Relaxed structures from a DFT study of Hf on Al's site next to Zn on Al's site in Al2O3 (R-3c)

They can include metastable forms, forms that only their symmetry keeps from distorting, and reference structures, such as a clean host or a free molecule. Many lattices were held, and may come from another functional. Learned potentials proposed many of the starting structures, and made any amorphous part.

A supercell with the defect (74 Al, 1 Hf, 114 O and 1 Zn atoms, charge +1, net moment 1 μB), relaxed in HSE06:
190
Lattice="4.7596 10.9917 -4.3321 7.1393 -9.6178 -4.3321 -11.8989 -1.374 -4.3321" pbc="T T T"
Al 0.015 -0.002 -11.094
Al 0.03 -2.766 -10.603
Al -2.377 1.397 -10.606
Al 2.39 1.375 -10.592
O -0.923 -4.131 -9.758
O -3.17 -2.971 -9.775
O 1.67 -2.87 -9.755
O -0.596 -1.262 -9.783
O 4.038 -1.261 -9.751
O 6.225 -0.001 -9.751
O -3.393 0.1 -9.789
O -0.722 1.264 -9.763
O -3.109 2.872 -9.755
O -0.923 4.12 -9.756
O -3.112 5.385 -9.754
O -3.115 -5.369 -9.741
O 1.488 0.009 -9.748
O 4.038 1.262 -9.749
O 1.652 2.853 -9.748
Zn -2.369 -1.345 -9.059
Al -4.775 -5.493 -8.902
Al 0.014 -5.502 -8.911
Al 2.392 -1.381 -8.911
Al 7.14 -1.38 -8.923
Al 0 2.748 -8.914
Al 4.763 2.745 -8.903
Al -4.76 2.753 -8.913
Al -2.4 6.866 -8.907
Al 0.036 0.008 -8.455
Al -4.758 -8.242 -8.423
Al -2.349 -4.161 -8.407
Al 2.4 -4.131 -8.441
Al -4.788 0.01 -8.449
Al 4.757 0.003 -8.429
Al 9.519 0.004 -8.422
Al -2.382 4.139 -8.44
Al 2.38 4.097 -8.419
Al -4.753 8.249 -8.428
O -3.834 -9.616 -7.588
O -6.41 -8.351 -7.589
O -1.655 -8.356 -7.579
O -4.029 -6.755 -7.582
O 0.729 -6.765 -7.58
O -6.218 -5.492 -7.591
O -1.447 -5.518 -7.573
O 3.311 -5.497 -7.586
O 0.759 -4.267 -7.591
O -4.028 -4.234 -7.582
O 5.493 -4.234 -7.586
O -1.566 -2.734 -7.562
O -6.453 -2.646 -7.59
O 3.112 -2.641 -7.592
O 7.868 -2.638 -7.597
O -3.957 -1.406 -7.575
O 0.935 -1.377 -7.579
O 5.673 -1.381 -7.596
O 10.44 -1.368 -7.574
O -6.422 -0.111 -7.58
O 3.115 -0.114 -7.579
O 7.868 -0.116 -7.571
O -1.617 -0.008 -7.592
O -4.036 1.491 -7.582
O 0.736 1.488 -7.583
O 5.485 1.487 -7.589
O 10.244 1.483 -7.576
O 3.303 2.741 -7.578
O -6.219 2.752 -7.578
O -1.447 2.783 -7.592
O 8.059 2.76 -7.608
O -4.03 4.012 -7.592
O 0.734 4.007 -7.58
O 5.485 4.011 -7.584
O -6.408 5.607 -7.586
O -1.651 5.61 -7.585
O 3.109 5.594 -7.573
O -3.835 6.87 -7.588
O 0.922 6.853 -7.555
O -6.398 8.13 -7.608
O -1.658 8.13 -7.576
O -4.026 9.732 -7.583
Al 9.536 -2.766 -6.786
Al 7.128 1.397 -6.757
Al -2.388 1.485 -6.752
Al -7.142 -6.864 -6.749
Al -2.383 -6.881 -6.731
Al 2.379 -6.862 -6.735
Al -4.86 -2.805 -6.749
Al 0.102 -2.805 -6.747
Al 4.748 -2.759 -6.749
Al -7.139 1.379 -6.739
Al 2.385 1.369 -6.738
Al -4.749 5.494 -6.75
Al -0.005 5.484 -6.735
Al 4.764 5.49 -6.735
Al -2.384 9.617 -6.736
Al -4.758 -5.512 -6.253
Al 0 -5.519 -6.253
Al 4.763 -5.498 -6.261
Al -7.154 -1.36 -6.257
Al 2.392 -1.367 -6.26
Al 7.074 -1.367 -6.3
Al -9.516 2.741 -6.266
Al -4.772 2.755 -6.261
Al 0.018 2.75 -6.262
Al 4.748 2.754 -6.259
Al -2.378 6.87 -6.261
Al 7.139 6.87 -6.26
Al 2.381 -9.609 -6.242
Hf -2.383 -1.385 -6.213
Al 2.375 6.865 -6.24
O 4.033 -9.732 -5.416
O 1.648 -8.13 -5.413
O 6.41 -8.133 -5.418
O -0.924 -6.878 -5.409
O 3.84 -6.865 -5.423
O -3.108 -5.628 -5.409
O 1.651 -5.613 -5.416
O 6.413 -5.606 -5.416
O -5.525 -4.031 -5.424
O -0.714 -4.016 -5.401
O 4.037 -4.015 -5.421
O -3.372 -2.883 -5.364
O 1.495 -2.773 -5.423
O -8.063 -2.742 -5.415
O 6.21 -2.747 -5.423
O -10.243 -1.479 -5.413
O -5.493 -1.496 -5.406
O -0.581 -1.484 -5.37
O 4.03 -1.489 -5.423
O -7.872 0.119 -5.412
O 1.668 0.12 -5.41
O 6.39 0.113 -5.431
O -3.185 0.236 -5.375
O -10.44 1.381 -5.414
O -5.699 1.385 -5.411
O -0.929 1.373 -5.418
O 3.837 1.378 -5.414
O -7.876 2.643 -5.415
O 1.655 2.636 -5.411
O -3.106 2.677 -5.424
O 6.378 2.656 -5.414
O -5.484 4.234 -5.423
O -0.719 4.23 -5.415
O 4.027 4.239 -5.417
O -3.294 5.498 -5.422
O 1.46 5.492 -5.407
O 6.214 5.498 -5.417
O -0.729 6.753 -5.419
O 4.03 6.764 -5.415
O 1.654 8.358 -5.416
O 6.417 8.354 -5.421
O 3.835 9.619 -5.417
Al 4.755 -8.237 -4.579
Al 2.395 -4.139 -4.573
Al -9.521 0.002 -4.57
Al 4.749 -0.001 -4.578
Al -2.37 4.14 -4.576
Al 2.382 4.121 -4.577
Al 4.771 8.249 -4.581
Al -2.362 -4.191 -4.528
Al -4.823 0.019 -4.534
Al 0.05 0.042 -4.532
Al 2.375 -6.868 -4.097
Al -4.783 -2.778 -4.063
Al 0.038 -2.757 -4.064
Al 4.74 -2.755 -4.106
Al -7.157 1.384 -4.089
Al -2.392 1.408 -4.067
Al 2.398 1.384 -4.09
Al 0.003 5.492 -4.095
Al 4.766 5.494 -4.097
O 3.109 -5.384 -3.256
O -1.648 -2.856 -3.264
O 3.105 -2.864 -3.252
O -4.025 -1.267 -3.266
O -1.462 -0.001 -3.267
O 3.114 5.377 -3.256
O 0.929 -4.131 -3.243
O 0.742 -1.257 -3.226
O -6.225 0.004 -3.245
O 3.299 0.006 -3.248
O -4.04 1.27 -3.228
O 0.737 1.271 -3.245
O -1.642 2.867 -3.248
O 3.112 2.865 -3.248
O 0.928 4.126 -3.242
Al -2.378 -1.374 -2.398
Al 2.39 -1.374 -2.402
Al 0.005 2.755 -2.4
Al 0.008 -0.002 -1.908
